{"formula": "hydroxylated wurtzite ZnO(0001), with 5.6 bridging OH per nm²", "case": "O atom (in ClHOSn; bonded to H and Sn, and to Zn of the surface; donating an H bond to O) of the adsorbed product of the step O-SnCl3* + H2O → O-SnCl2(OH)* + HCl (earlier: SnCl4 binds at O-H and loses Cl as HCl), coverage 0.92 per nm²", "xc": "r2SCAN ΔSCF on r2SCAN+rVV10 geometries", "remark": "its lab check passed, but had no case like this; the slab has an unscreened polarization field; the slab's own field lowers the top's lines by roughly 0.2 eV against the substrate's; the product may have lower forms", "E_B(O 1s) (adsorbate-free surface E_vac = 0, calibrated to one experimental line) [eV]": 534.44, "ΔBE(O 1s) vs. the substrate peak [eV]": 1.16, "O 1s core-level shift excluding final-state screening, relative to the same line of the substrate [eV]": 0.23}
{"formula": "CH3CH2C(O)CHCCCH + O → CH2CH2C(O)CHCCCH + OH reaction with all species adsorbed on Ir(100)", "xc": "RPBE//rev-vdW-DF2", "remark": "not checked against measurements", "reaction energy at infinite separation of the adsorbed species [eV]": -0.20}
{"formula": "amorphous oxide of In and Ga in the atomic ratio 2:1", "case": "O atom (bonded to 3 In and 1 Ga at 2.09 to 2.27 Å), pristine structure from quench run 5", "xc": "r2SCAN with semicore states", "remark": "such values missed their lab check; a learned potential made the glass", "¹⁷O quadrupole coupling C_Q (eQV_zz/h) [MHz]": 2.53}
{"formula": "galena (lead(II) sulfide)", "case": "substitutional Ge on the Pb site (Ge_Pb)", "xc": "DD-RSH-CAM", "remark": "this method missed its lab check", "only thermodynamically stable charge state [e]": 0.00}
{"formula": "transition state of the gas-phase oxidative addition MoHCp(CO)2 + CH4 → MoH2(CH3)Cp(CO)2", "case": "singlet-state reaction", "xc": "ωB97X-D3(BJ)", "C···H separation in the bond undergoing cleavage [Å]": 1.58, "Mayer bond order for the C-H bond being cleaved": 0.28, "Mo-C distance (forming bond) [Å]": 2.32, "MBO(Mo···C) for the bond being formed": 0.76, "Mo-H distance (forming bond) [Å]": 1.68, "MBO(Mo···H) for the bond being formed": 0.57}
{"formula": "single Mo adatom on the Mo/Cu(111) surface alloy with 25% Mo in the top layer", "xc": "transition-state theory on PBEsol", "remark": "not checked against measurements; functionals disagree on its spin; the added element's arrangement is assumed; the prefactor is assumed, and may be tenfold off", "Γ_ex per path for adatom exchange with a surface atom at 25 °C [s⁻¹]": 1.7, "Γ_ex per path for adatom exchange with a surface atom at 100 °C [s⁻¹]": 530, "Γ_ex per path for adatom exchange with a surface atom at 250 °C [s⁻¹]": 380000, "Γ_ex per path for adatom exchange with a surface atom at 400 °C [s⁻¹]": 1.5e+07}
{"formula": "aqueous Si(OH)F2-OSiH3 + HF reaction (Si–O cleavage, SiO2 cluster model)", "case": "extra explicit waters: 2, etchant: 1 M, mechanism: associative", "xc": "r2SCAN-D4/SMD//B3LYP-D4", "remark": "this method missed its lab check", "effective activation Gibbs energy at 25 °C (maximum rise above the lowest preceding minimum, reactants included) [kJ mol⁻¹]": 29.1, "log10 of the per-bond transition state theory rate in s⁻¹ at 25 °C in 1 M etchant": 7.7}
{"formula": "monoclinic hafnia", "sg": "P21/c", "case": "substitutional S on the O site neighboring a vacant O site (S_O–Va_O), charge +1, spin 1/2, on the O site with 3 Hf at a mean 2.08 Å and the O site with 3 Hf at a mean 2.08 Å, about C1 symmetry, nucleus: Hf with 7 O at 2.04 to 2.24 Å, 3.89 Å from the atom with the most spin", "xc": "DD-PBE0 on HSE06 geometries", "remark": "hardly checked against measurements for such a metal; the orbital term is left out, and may be large; the isotropic part lacks core polarization", "isotropic hyperfine coupling constant of ¹⁷⁷Hf [MHz]": 13.4, "¹⁷⁷Hf anisotropic hyperfine parameter b (A∥ = a + 2b) [MHz]": -0.35}
{"formula": "gaseous In(O2CH)2", "case": "name: bis(formato)indium", "xc": "G0W0@ωB97X-D3(BJ)//ωB97X-D3(BJ)", "remark": "not checked against measurements", "electron binding energy of occupied level 13, numbered downward from the highest with degenerate levels taken together [eV]": 20.4, "electron binding energy of occupied level 14, numbered downward from the highest with degenerate levels taken together [eV]": 20.7, "electron binding energy of occupied level 15, numbered downward from the highest with degenerate levels taken together [eV]": 25.3, "electron binding energy of occupied level 16, numbered downward from the highest with degenerate levels taken together [eV]": 30.8, "electron binding energy of occupied level 17, numbered downward from the highest with degenerate levels taken together [eV]": 33.8}
{"formula": "monoclinic ZrO2", "sg": "P21/c", "case": "Sr on Zr's site next to interstitial H, in its lowest form at each charge", "xc": "HSE06", "remark": "the pair may not be bound; not checked against measurements", "CTL (-1/-3) referenced to the valence band edge, cell volume changed hydrostatically by -1.5% [eV]": 4.395, "CTL (-1/-3) referenced to the valence band edge, cell volume changed hydrostatically by +1.5% [eV]": 4.410, "ε(-1/-3) − E_VBM at +2% biaxial (001) strain [eV]": 4.383, "ε(-1/-3) − E_VBM under [100] uniaxial stress at -1% strain [eV]": 4.402, "ε(-1/-3) − E_VBM under [100] uniaxial stress at +1% strain [eV]": 4.386}
{"formula": "thermal ALD of CoSi2 on Co/Si-terminated CoSi2(110) using Co(CO)3(NO) and then SiH4", "case": "doses: 10 Pa for 2 s then 100 Pa for 10 s, with 5 s purges", "xc": "a mean-field microkinetic model on RPBE//rev-vdW-DF2 (worse than guessing on published processes)", "remark": "this model missed its lab check; the model has no sink for the precursor's carbon, so any that stays limits growth; saturation is unsure, as dense layers rebuild the surface; no growth of CoSi2, with solid Si3N4 favoured; that may be false, as this functional puts deposition too far uphill", "net per-cycle Co growth at 200 °C [atoms/nm²]": 0.00, "net per-cycle Si growth at 200 °C [atoms/nm²]": 0.00, "net per-cycle Co growth at 300 °C [atoms/nm²]": 0.018, "net per-cycle Si growth at 300 °C [atoms/nm²]": 0.037}
{"formula": "gaseous ScH(iPr)2", "case": "name: hydridodiisopropylscandium", "xc": "binary-encounter-Bethe (BEB) theory on Hartree-Fock orbitals with an ωB97M-V threshold", "remark": "not checked against measurements", "total electron-impact ionization cross section at 50 eV [Å²]": 20.1, "total electron-impact ionization cross section at 70 eV [Å²]": 21.0, "total electron-impact ionization cross section at 100 eV [Å²]": 20.3, "total electron-impact ionization cross section at 200 eV [Å²]": 15.9, "total electron-impact ionization cross section at 500 eV [Å²]": 9.23, "total electron-impact ionization cross section at 1000 eV [Å²]": 5.57}
{"formula": "amorphous phase of In-Ga-Zn-O with 2:2:1 cation stoichiometry", "case": "In atom (bonded to 5 O; 3.59 Å from the defect) at interstitial H (charge -1; as a hydroxyl; nearest metals In at 2.6 Å, Ga at 2.7 Å, In at 2.8 Å, Ga at 2.8 Å and In at 2.8 Å)", "xc": "r2SCAN", "remark": "not checked against measurements; a learned potential made the glass; metals trap two of the electrons, and in HSE06 such forms are almost never as stable as charge +1; includes a lasting rearrangement of the glass; without the cell's charged background, about 0.2 eV higher per unit of positive charge; with the core hole its sign may differ", "initial-state ΔBE(In 1s) vs. the In mean in the defect-free film [eV]": -0.22, "initial-state ΔBE(In 1s) vs. the same atom without the defect [eV]": -0.49}
{"formula": "phosphorus-doped oxide (PSG) with 1 P per 8 Si (Si32P4O74 cell)", "case": "reaction P-O + CH3OH → P-OCH3 + H-O of one molecule with one P-O bond, single P–O bond (1.58 Å) selected for a low-lying transition state, with the P under attack coordinated by 4 O and the leaving O coordinated by 1 P + 1 Si, angle to the bond 137°, product state", "xc": "r2SCAN+rVV10", "remark": "the glass is a bond-switching model", "Bader charge on the attacked P atom [e]": 3.76, "AIM charge on the departing oxygen atom [e]": -1.48, "QTAIM charge of the molecule's O atom [e]": -1.34, "Bader charge of the transferred hydrogen [e]": 0.67}
{"formula": "F migration toward the Sc-terminated (010) face of ScSi from below", "case": "lattice axes ordered c < a < b, 1.7 F/nm², outward from the preferred site in the top 2.15 Å to the preferred surface site", "xc": "RPBE on rescaled rev-vdW-DF2 geometries", "remark": "not checked against measurements; run without spin, though it may be magnetic; metastable, as a structure with a displaced host atom lies lower; a lower minimum on the inner side makes the barrier from there higher; the saddle leads to a state with a displaced host atom", "overall barrier height excluding zero-point energy [eV]": 0.12}
{"formula": "wurtzite aluminum nitride", "case": "substitutional B on the Al site neighboring substitutional Y on the Al site (B_Al–Y_Al), charge +1, spin 1/2, about Cs symmetry, nucleus: Al with 4 N at 1.87 to 1.89 Å, 4.61 Å from the atom with the most spin, mean of 2 alike", "xc": "DD-PBE0 on HSE06 geometries", "remark": "the isotropic part lacks core polarization", "isotropic hyperfine parameter a for ²⁷Al [MHz]": 3.44, "²⁷Al dipolar hyperfine coupling b (A_∥ = a_iso + 2b) [MHz]": 1.18}
{"formula": "the reaction Cu(hfac)2* + H* → Cu(hfac)* + Hhfac* on Al/Cu-terminated θ-CuAl2(101)", "case": "Hhfac: hexafluoroacetylacetone (enol), hfac: hexafluoroacetylacetonate", "xc": "RPBE//rev-vdW-DF2", "remark": "this method puts whole depositions too far uphill; a bond is so stretched that an adsorbate may be little more than its pieces", "reaction energy at infinite separation of the adsorbed species [eV]": -0.37}
{"formula": "β-gallium(III) oxide", "sg": "C2/m", "case": "substitutional Re on the Ga site (Re_Ga), Ga sublattice position coordinated by 6 O atoms, mean separation 2.00 Å, total spin magnetization 2 μB (charge state +2), 3 μB (charge state +1)", "xc": "HSE06 + one-dimensional multiphonon theory", "remark": "the carrier changes its orbital on the way; other routes probably dominate; such values missed their lab check badly, and real capture can be far faster", "direct multiphonon electron capture cross-section at 300 K, charge state +2 [cm²]": 1e-19, "direct multiphonon electron capture cross-section at 150 K, charge state +2 [cm²]": 4.7e-20, "direct multiphonon electron capture cross-section at 450 K, charge state +2 [cm²]": 3.5e-19, "direct multiphonon electron capture coefficient at 300 K for the defect in charge state +2 [cm³/s]": 2.3e-12, "E_a of the electron capture cross section around 300 K, defect initially in charge state +2 [eV]": 0.06}
{"formula": "the reaction Hf(NH2)(HF)F2* → Hf(NH2)F2* + HF* on Hf/N-terminated HfN(100)", "xc": "harmonic transition-state theory on optB88-vdW//rev-vdW-DF2", "remark": "the same calculation in rev-vdW-DF2 missed its lab check on barriers; freeing the products takes more than this barrier; a reactant or product has no intact minimum", "log10 of the rate constant of the forward reaction in s⁻¹ at 200 °C": 12.7, "log10 of the rate constant of the forward reaction in s⁻¹ at 300 °C": 12.7, "log10 of the rate constant of the forward reaction in s⁻¹ at 400 °C": 12.7}
{"formula": "Al2Sc", "sg": "Fd-3m", "case": "free-standing 0.69 nm thick (100) film, 7 atomic layers, both faces Al-terminated", "xc": "PBEsol on rescaled r2SCAN geometries", "remark": "not checked against measurements; the relaxation wasn't fully converged", "energy ΔE above the bulk crystal at T = 0 K with Al metal as the reservoir for atoms in excess of stoichiometry [eV/atom]": 0.480, "nominal-area surface energy γ (0 K, excess atoms at the chemical potential of bulk Al metal) [J/m^2]": 1.49}
{"formula": "Sc-doped wurtzite ZnO with Sc on 8.33% of cation sites and charge-compensating vacancies on 4.17% of cation sites", "case": "zero stress, one Zn42Sc4O48 SQS supercell, coherent switching path through the planar layered-hexagonal structure", "xc": "HSE06 on r2SCAN+rVV10 geometries", "remark": "not checked against measurements", "transition-state energy for polarization switching, relative to the initial polar state [meV per formula unit]": 73.2}
{"formula": "aqueous conversion of [CeF2(H2O)7]²⁺ (tricapped trigonal prismatic, singlet) to [CeF2(H2O)6]²⁺ (dodecahedral, singlet)", "case": "water gained or lost referenced to the liquid", "xc": "r2SCAN-D4/SMD//B3LYP-D4 with no outer waters", "remark": "not checked against measurements", "ΔG⦵ at 25 °C [kJ mol⁻¹]": -17.5}
{"formula": "interstitial N in the Ru(10-10) subsurface", "case": "adsorbate density 4.3 N nm⁻² (3/cell), lowest-energy subsurface position of the weakest-bound atom for depths down to 2.15 Å, remaining adsorbates on the surface", "xc": "rev-vdW-DF2", "N height above the topmost atoms of the clean surface [Å]": -0.74, "N–Ru nearest-neighbour distance [Å]": 1.85, "nearest-neighbor N–N distance between this atom and the rest of the layer [Å]": 3.13, "Bader effective charge of N [e]": -0.94}
{"formula": "diamond (carbon)", "case": "Mg–vacancy pair (Mg_C–Va_C), charge +1, spin 3/2, about C2h symmetry, nucleus: C with 4 C at 1.53 to 1.54 Å, 2.41 Å from the atom with the most spin, mean of 4 alike", "xc": "PBEsol on HSE06 geometries", "remark": "a state with opposed spins is lower; the ground state is unsure; not a gapped ground state in this method", "¹³C Fermi contact term a [MHz]": 7.47, "anisotropic ¹³C HFC A_aniso (A∥ = A_iso + 2A_aniso) [MHz]": 1.72, "net unpaired spin inside the atomic Voronoi polyhedron [electrons]": 0.036}